Calculated properties

Crystal; System; Functional; Remark; Result
polar o-phase (Pca21) Hf0.5Zr0.5O2 (111) film with 2 layers of metal ions and vacuum on both sides; polar axis c, Hf and Zr in alternate planes, with 1 × (F⁻ added on the positive face and O replaced by F on the negative face) per 45 Å² cell; HSE06 on r²SCAN+rVV10 geometries; "not checked against measurements; the k-mesh can miss a band edge"; "electron affinity from the bulk CBM at the positive polar surface 2.88 eV; electron affinity χ of the negatively poled surface, referenced to the bulk conduction band minimum 2.29 eV"
m-HfO2 (111) slab in vacuum (P21/c, 5 cation layers); with 1 H2O taken up on each face per 49 Å² cell; one-shot HSE06 on r²SCAN+rVV10 orbitals and geometries; "not checked against measurements; sensitive to the arrangement of H; the k-mesh can miss a band edge"; Eea relative to the bulk conduction-band edge (mean of both sides) 2.10 eV
a free-standing (100) film of 2 cation layers cut from antipolar orthorhombic (Pbca) ZrO2; indexed on a 10.1 × 5.3 × 5.1 Å cell, bare; r²SCAN+rVV10; "not checked against measurements; the k-mesh can miss a band edge"; Eea relative to the bulk conduction-band edge (mean of both sides) 2.93 eV
self-supporting (001)-cut sheet of tetragonal anatase (I41/amd) TiO2 made up of 8 layers of cations; bare; one-shot HSE06 on r²SCAN+rVV10 orbitals and geometries; "not checked against measurements; one-shot gaps come out too wide in this compound; the k-mesh can miss a band edge"; "mean electron affinity of the two faces 3.84 eV; theoretical VBM–CBM gap (counting any surface states) 3.7 eV"